Simulation summary

| Crystal | Space group | System | Theory | Remark | Specific surface energy [J/m2] | experimental value |
|---|---|---|---|---|---|---|
| ZnHgSSe | R3m, rhombohedral | (11-20) facet, film thickness 6.2 Å | LDA | - | 0.55 | - |
| Cu2SrGe2 | I4/mmm, tetragonal | (100) facet, film thickness 6.3 Å | optB88-vdW | doubtful: it includes the strain energy of another functional's geometry | 1.08 | - |
| ZnK4As2 | R-3m, rhombohedral | (11-20) facet, film thickness 8.5 Å | PET-OMAD-S+D3(BJ) (machine-learned potential) | - | 0.47 | - |
| MnCaSi | P4/nmm, tetragonal | (100) facet, film thickness 5.9 Å | SevenNet-0 (machine-learned potential) | - | 0.94 | - |
| Li2GeO3 | Cmc2_1, orthorhombic | (110) facet, film thickness 9.5 Å | RPBE | doubtful: it includes the strain energy of another functional's geometry | 0.90 | - |
| GaAl4P3As2 | Imm2 | (100) surface, 7.9 Å film | PBE | - | 0.77 | - |
| Au2Ti | I4/mmm, tetragonal | (001) facet, film thickness 16.9 Å | WC | doubtful: it includes the strain energy of another functional's geometry | 1.93 | - |
| TiZrO4 | Pmn2_1, orthorhombic | (100) facet, film thickness 5.8 Å | PBE | doubtful: it includes the strain energy of another functional's geometry | 0.29 | - |
| NiPtSi2 | Pmc2_1, orthorhombic | (010) facet, film thickness 22.9 Å | r²SCAN | - | 2.19 | - |
| Ag | Fm-3m | (111) surface, 16.4 Å film | PBE | doubtful: it includes the strain energy of another functional's geometry | 0.71 | Ag (Fm-3m): mean surface energy = 1.14 J/m² |
| CuS | Cmcm, orthorhombic | (001) facet, film thickness 13.2 Å | MACE-MPA-0 (machine-learned potential) | - | 0.63 | - |
| HgCd4Te5 | Imm2, orthorhombic | (100) facet, film thickness 4.6 Å | PBE | doubtful: it includes the strain energy of another functional's geometry | 0.21 | - |
| InAg | C2/m, monoclinic | (100) facet, film thickness 7.2 Å | optB88-vdW | doubtful: it includes the strain energy of another functional's geometry | 0.56 | - |
| MoGeSi | Cmmm, orthorhombic | (100) facet, film thickness 4.6 Å | optB88-vdW | doubtful: it includes the strain energy of another functional's geometry | 1.87 | - |
| In4Au | C2/m, monoclinic | (100) facet, film thickness 6.0 Å | SevenNet-0 (machine-learned potential) | - | 0.26 | - |
| WMoN | I41md | (110) surface, 7.5 Å film | LDA | doubtful: it includes the strain energy of another functional's geometry | 3.19 | - |
| InGa2P3 | Imm2 | (010) surface, 5.9 Å film | PBEsol | - | 0.86 | - |
| Cd2AsCl | R3m, rhombohedral | (11-20) facet, film thickness 4.4 Å | PBEsol | - | 0.15 | - |
| TiGeSi | Imm2, orthorhombic | (010) facet, film thickness 5.2 Å | PBE | - | 1.57 | - |
| YRu2Si2 | I4/mmm | (100) surface, 8.3 Å film | WC | doubtful: it includes the strain energy of another functional's geometry | 2.44 | - |
| ilmenite SnZnO3 | - | (0001) facet, film thickness 19.1 Å | LDA | doubtful: it includes the strain energy of another functional's geometry | 0.51 | - |
| C54 TiSi2 | Fddd | (001) surface, 4.2 Å film | PET-OMat-S (machine-learned potential) | - | 1.62 | - |
| ottemannite Sn2S3 | - | (010) facet, film thickness 7.6 Å | PBEsol | - | 0.40 | - |
| ω-Ti | - | (10-10) facet, film thickness 16.7 Å | EAM (force field) | - | 1.26 | Ti (phase not stated): mean surface energy = 1.69 J/m² (at the melting point) |
| Pd2CaSi2 | I4/mmm, tetragonal | (100) facet, film thickness 8.3 Å | PBEsol | - | 1.34 | - |
| w-BN | P6_3mc, hexagonal | (10-10) facet, film thickness 8.8 Å | r²SCAN | doubtful: it includes the strain energy of another functional's geometry | 2.14 | - |
| HfO2 | Pca2_1, orthorhombic | (100) facet, film thickness 5.3 Å | LDA | doubtful: it includes the strain energy of another functional's geometry | 1.78 | - |
| body-centered cubic Li | - | (110) facet, film thickness 7.3 Å | PET-MAD-S 1.6 (machine-learned potential) | - | 0.49 | - |
| MgGeN2 | P3m1 | (11-20) surface, 6.4 Å film | PBEsol | - | 1.24 | - |
| Ge3C | P-6m2, hexagonal | (11-20) facet, film thickness 9.1 Å | r²SCAN | doubtful: it includes the strain energy of another functional's geometry | 0.00 | - |
| Li4NF | I4_1/a, tetragonal | (001) facet, film thickness 7.4 Å | PBEsol | - | 0.78 | - |
| BiSeI | Pnma, orthorhombic | (010) facet, film thickness 4.2 Å | PBE+D3(BJ) | doubtful: it includes the strain energy of another functional's geometry | 0.31 | - |